β-mercuric chromate / r2SCAN / total magnetic moment per atom: 0.00 μ_B/atom
orthorhombic TiCeBa4O8 (Cmmm) / r2SCAN / total magnetic moment per atom: 0.00 μ_B/atom
tetragonal TiZr3Ca4O12 (I4mm) / r2SCAN+rVV10 / total magnetic moment per atom: 0.00 μ_B/atom
orthorhombic FeZrP (Pnma) / r2SCAN+rVV10 / total magnetic moment per atom: 0.00 μ_B/atom
BaSrNiWO6 (P4/nmm) / r2SCAN+U / total magnetic moment per atom: 0.00 μ_B/atom
orthorhombic Mo2WO8 (Cmmm) / r2SCAN+rVV10 (remark: the magnetic order is undecided) / total magnetic moment per atom: 0.06 μ_B/atom
orthorhombic AlZnAsS (Pmn21) / HSE06 / total magnetic moment per atom: 0.00 μ_B/atom
cubic SnSr16Ge15O48 (Fm-3m) / r2SCANh / total magnetic moment per atom: 0.00 μ_B/atom
hexagonal ZnRbAs (P-6m2) / r2SCAN+rVV10 / total magnetic moment per atom: 0.00 μ_B/atom
hexagonal Ir3Zr5 (P63/mcm) / r2SCAN / total magnetic moment per atom: 0.00 μ_B/atom
double perovskite PtZnLa2O6 / HSE06 / total magnetic moment per atom: 0.00 μ_B/atom
trigonal GeSiO4 (P3121) / r2SCAN / total magnetic moment per atom: 0.00 μ_B/atom
tetragonal Sn5Sr3Li2 (P4/mbm) / r2SCAN / total magnetic moment per atom: 0.00 μ_B/atom
Ba2Sn3O8 (C2/m) / r2SCAN+U / total magnetic moment per atom: 0.00 μ_B/atom
orthorhombic Sn2La3O (Pnma) / r2SCAN / total magnetic moment per atom: 0.00 μ_B/atom
Pt2Mo-type Ni2V / r2SCAN / total magnetic moment per atom: 0.00 μ_B/atom